DFT results

Ti2Pd3 in Cmcm, no. 63 / PW91 (remark: doubtful: the average over energy may be far from the value at the Fermi level itself, and can even change the other way) / electronic density of states near the Fermi level (within about 0.4 eV) 0.906 states/eV per atom
In6NP3Sb2 in P3m1, no. 156, uniaxial strain ε = -1.6% along [1-100] / GGA-PBE (remark: doubtful: the k-mesh, or the interpolation on it, may be too coarse) / electronic density of states near the Fermi level (within about 0.4 eV) 0.099 states/eV per atom
Nb3VSe8 in P3m1, no. 156, [0001]–[1-100] shear strain: +2.25% / PBE+D3(BJ) / electronic density of states near the Fermi level (within about 0.4 eV) 0.650 states/eV per atom / spin polarisation of the electronic states near the Fermi level -8.53 % / largest on-site spin moment 0.830 μB / strain energy 0.615 meV atom⁻¹ / shearing stress 0.410 GPa
delta-molybdenum mononitride in P63mc, no. 186, +2% isotropic strain within the (0001) plane / GGA-PBE / electronic density of states near the Fermi level (within about 0.4 eV) 0.384 states/eV per atom
Al2WHfN4 in P3m1 / r²SCAN / electronic density of states near the Fermi level (within about 0.4 eV) 0.234 states/eV per atom
TaBiP2O10 in Pm / GGA-PBEsol (remark: doubtful) / electronic density of states near the Fermi level (within about 0.4 eV) 0.378 states/eV per atom
ZrMn4Al8 in I4/mmm, no. 139, P = 2 GPa / r²SCAN / electronic density of states near the Fermi level (within about 0.4 eV) 0.522 states/eV per atom
Nb3SnS6Se2 in Pm, no. 6 / PBE+D3(BJ) / electronic density of states near the Fermi level (within about 0.4 eV) 0.516 states/eV per atom
TaNb3Se8 in P2/m, +0.5% biaxial strain in the (100) plane / r²SCAN / electronic density of states near the Fermi level (within about 0.4 eV) 0.614 states/eV per atom / strain energy 0.491 meV atom⁻¹ / mean in-plane stress σ∥ (positive = tensile) 0.738 GPa
Pt8GeSi7 in Pm, no. 6, using the Ni8GeSi7 cell parameters / r²SCAN / electronic density of states near the Fermi level (within about 0.4 eV) 0.188 states/eV per atom
HfTaO4 in P21/c / GGA-PBE (remark: doubtful) / electronic density of states near the Fermi level (within about 0.4 eV) 0.454 states/eV per atom
D022 NbPd3 in I4/mmm / r²SCAN / electronic density of states near the Fermi level (within about 0.4 eV) 0.478 states/eV per atom
Ga6SbBi5 in Pmm2, no. 25, uniaxial strain ε = +2.4% along [100] / GGA-PBEsol / electronic density of states near the Fermi level (within about 0.4 eV) 0.105 states/eV per atom / strain energy 3.142 meV atom⁻¹ / uniaxial normal stress (compression negative) 1.278 GPa
HfV2H4 in I41/a, -1% biaxial strain in the (001) plane / GGA-PBE / electronic density of states near the Fermi level (within about 0.4 eV) 0.487 states/eV per atom / strain energy 1.228 meV atom⁻¹ / mean in-plane stress σ∥ (positive = tensile) -2.257 GPa
HfZrNbN3 in P-3m1 / LAK / electronic density of states near the Fermi level (within about 0.4 eV) 0.381 states/eV per atom
NbSi6C7 in R3m, no. 160 / GFN1-xTB (tight binding) / electronic density of states near the Fermi level (within about 0.4 eV) 0.250 states/eV per atom